With PET-OMat-S (machine-learned potential), we obtain for Ni6Ge2Si (space group P-62m) (+1% biaxial strain in the (0001) plane) an energy relative to the unstrained cell of 0.246 meV/atom and a mean in-plane stress, positive in tension of 0.376 GPa.
Calculations on monoclinic Pb₂SSe₂Sn₂Te (space group Cm, No. 8) (+3% biaxial strain in the (001) plane, other dimensions held) with DFT (r2SCAN) yield an energy relative to the unstrained cell of 13.95 meV/atom and a mean in-plane stress, positive in tension of 1.898 GPa.
With r²SCAN+D4, we obtain for Cu2GaBTe4 (space group I-4) (-1% uniaxial strain along [100]) an energy relative to the unstrained cell of 0.493 meV/atom and a uniaxial stress, positive in tension of -0.643 GPa.
With DFT-PBEsol, we obtain for alpha-O₇V₂Zn₂ (space group C2/c, No. 15) (+1% biaxial strain in the (001) plane) an energy relative to the unstrained cell of 0.788 meV/atom and a mean in-plane stress, positive in tension of 0.954 GPa.
Calculations on trigonal Al₃InN₄ (space group P3m1, No. 156) (+2.4% biaxial strain in the (0001) plane) with WC yield an energy relative to the unstrained cell of 14.78 meV/atom and a mean in-plane stress, positive in tension of 8.017 GPa.
Calculations on D019 Fe₃Ga (+1.6% uniaxial strain along [0001]) with hybrid DFT (HSE06) (remark: doubtful) yield an energy relative to the unstrained cell of 2.819 meV/atom and a uniaxial stress, positive in tension of 4.050 GPa.
With DFT-PBEsol, we obtain for cubic Ca₆Se₈Zr (space group Fm3̄m, No. 225) (-2.25% biaxial strain in the (001) plane, other dimensions held) an energy relative to the unstrained cell of 10.72 meV/atom and a mean in-plane stress, positive in tension of -3.088 GPa.
With DFT (LDA), we obtain for Li2NaInCl6 (space group R3) (-2.4% biaxial strain in the (10-10) plane) an energy relative to the unstrained cell of 3.814 meV/atom and a mean in-plane stress, positive in tension of -1.266 GPa.
Calculations on orthorhombic B₄VZr₂ (space group Immm, No. 71) (+2.4% biaxial strain in the (001) plane, other dimensions held) with PET-OMAD-S (machine-learned potential) yield an energy relative to the unstrained cell of 17.96 meV/atom and a mean in-plane stress, positive in tension of 10.73 GPa.
With SevenNet-0 (machine-learned potential), we obtain for hexagonal NbS (space group P6̄m2, No. 187) (+1% biaxial strain in the (10-10) plane) an energy relative to the unstrained cell of 3.296 meV/atom and a mean in-plane stress, positive in tension of 3.298 GPa.
Calculations on rhombohedral As₄B₄InN (space group R3m, No. 160) (+2.4% biaxial strain in the (10-10) plane, other dimensions held) with DFT-PBEsol yield an energy relative to the unstrained cell of 16.36 meV/atom and a mean in-plane stress, positive in tension of 7.323 GPa.
Calculations on Cu2HgSnS4 (space group I-42m) (+2% uniaxial strain along [110]) with PET-OMat-S (machine-learned potential) yield an energy relative to the unstrained cell of 1.655 meV/atom and a uniaxial stress, positive in tension of 1.230 GPa.
With DFT (LDA), we obtain for monoclinic BiGeSeTe₂ (space group C2, No. 5) (-1% biaxial strain in the (001) plane) an energy relative to the unstrained cell of 1.366 meV/atom and a mean in-plane stress, positive in tension of -0.717 GPa.
With PET-MAD-S 1.6 (machine-learned potential), we obtain for MnRe3Ga4Si4 (space group I4mm) (-1.5% uniaxial strain along [110]) an energy relative to the unstrained cell of 2.700 meV/atom and a uniaxial stress, positive in tension of -4.250 GPa.
Calculations on monoclinic CsPb₂RbSTe₂ (space group Cm, No. 8) (+3.6% shear strain between [001] and [010]) with PET-MAD-S 1.6 (machine-learned potential) yield an energy relative to the unstrained cell of 1.147 meV/atom and a shear stress of 0.248 GPa.
With r²SCAN+SOC, we obtain for Li2AlIrO4 (space group P2/m) (+1% biaxial strain in the (100) plane) an energy relative to the unstrained cell of 2.348 meV/atom and a mean in-plane stress, positive in tension of 4.138 GPa.
With r²SCAN+SOC, we obtain for LaBrClI (space group Pm) (+1.12% shear strain between [100] and [010]) an energy relative to the unstrained cell of 0.267 meV/atom and a shear stress of 0.236 GPa.
Calculations on Al4P2AsSb (space group Amm2) (+1.5% biaxial strain in the (001) plane, other dimensions held) with DFT-PBEsol yield an energy relative to the unstrained cell of 5.075 meV/atom and a mean in-plane stress, positive in tension of 2.303 GPa.
Calculations on tetragonal Ta₃W₂Zr (space group P4/mmm, No. 123) (+3% uniaxial strain along [001]) with PET-OMAD-S (machine-learned potential) yield an energy relative to the unstrained cell of 7.907 meV/atom and a uniaxial stress, positive in tension of 4.813 GPa.
With DFT-PBEsol, we obtain for Ba3As2P4N8O6 (space group P-1) (+1.2% uniaxial strain along [001]) an energy relative to the unstrained cell of 0.887 meV/atom and a uniaxial stress, positive in tension of 1.734 GPa.
Calculations on monoclinic BrClHNa (space group Cm, No. 8) (-0.75% biaxial strain in the (100) plane) with DFT-PBEsol yield an energy relative to the unstrained cell of 0.048 meV/atom and a mean in-plane stress, positive in tension of -0.045 GPa.
Calculations on NTi₂Zn MAX phase (+1% biaxial strain in the (0001) plane) with PET-MAD-S 1.6 (machine-learned potential) yield an energy relative to the unstrained cell of 2.260 meV/atom and a mean in-plane stress, positive in tension of 2.803 GPa.
With r²SCAN+SOC, we obtain for In2Al2SbAs3 (space group P-4m2) (+1.5% uniaxial strain along [001]) an energy relative to the unstrained cell of 1.095 meV/atom and a uniaxial stress, positive in tension of 0.885 GPa.
Calculations on In4GaP2Sb3 (space group R3m) (-2% biaxial strain in the (0001) plane) with DFT (LDA) yield an energy relative to the unstrained cell of 8.687 meV/atom and a mean in-plane stress, positive in tension of -2.468 GPa.
Calculations on orthorhombic SSi (space group Cmc2₁, No. 36) (+3% biaxial strain in the (010) plane) with DFT (LDA) (remark: doubtful: the cell's symmetry or starting geometry may have kept it from a lower structure) yield an energy relative to the unstrained cell of 14.76 meV/atom and a mean in-plane stress, positive in tension of 3.390 GPa.
Calculations on InP (+3.6% shear strain between [001] and [110]) with vdW-DF-cx yield an energy relative to the unstrained cell of 4.280 meV/atom and a shear stress of 1.465 GPa.
With DFT (r2SCAN), we obtain for tetragonal C₃Si₅ (space group I4̄2m, No. 121) (-1.5% uniaxial strain along [001]) an energy relative to the unstrained cell of 2.172 meV/atom and a uniaxial stress, positive in tension of -3.665 GPa.
With r²SCAN+D4, we obtain for rhombohedral Cl₆SrTh (space group R3̄, No. 148) (+0.75% shear strain between [11-20] and [0001]) an energy relative to the unstrained cell of 0.064 meV/atom and a shear stress of 0.086 GPa.
With MACE-MPA-0 (machine-learned potential), we obtain for rhombohedral F₆Li₂MoNa (space group R3̄, No. 148) (+1.5% uniaxial strain along [0001]) an energy relative to the unstrained cell of 0.808 meV/atom and a uniaxial stress, positive in tension of 1.359 GPa.
Calculations on cubic NSc (+3% biaxial strain in the (110) plane) with LAK yield an energy relative to the unstrained cell of 30.09 meV/atom and a mean in-plane stress, positive in tension of 13.21 GPa.
With DFT (r2SCAN), we obtain for rhombohedral SSeSn₄Te₂ (space group R3m, No. 160) (+3.6% biaxial strain in the (11-20) plane) (remark: doubtful: the cells may differ in a second way, such as a distortion that only some of them made, so their differences needn't come from the stated change) an energy relative to the unstrained cell of 13.02 meV/atom.
With DFT (r2SCAN), we obtain for orthorhombic AcBr₂I (space group Cmcm, No. 63) (+3% uniaxial strain along [010]) an energy relative to the unstrained cell of 1.270 meV/atom and a uniaxial stress, positive in tension of 0.315 GPa.